Simulation summary

* TaSi₂C₃ in P3m1, -2.4% biaxial strain in the (0001) plane: optB88-vdW electronic density of states near the Fermi level (within about 0.4 eV) 0.224 states/eV per atom
* V₂CrAu intermetallic in P4/mmm: MACE-MPA-0 (machine-learned potential) (remark: doubtful: it relaxed to a cell whose proportions differ from the given one's by over 8%; without LO-TO splitting) highest Γ-point phonon frequency 216 cm^-1
* Mn₂Co₄HgGe (manganese cobalt mercury germanide) in R3̄m: DFT (r2SCAN) calculated electronic band gap 0.00 eV
* Hf4Se3S5 in Cm: PBEsol+D3(BJ)-ATM V/N 21.4 Å³ per atom